DFT results

compound & space group & system & theory & D(E) averaged from about 0.2 eV below to about 0.2 eV above E$_F$ [states/eV per atom] \\
\hline
InAl3N2As2 & P3m1 & at 20 GPa & HSE06 hybrid DFT & 0.046 \\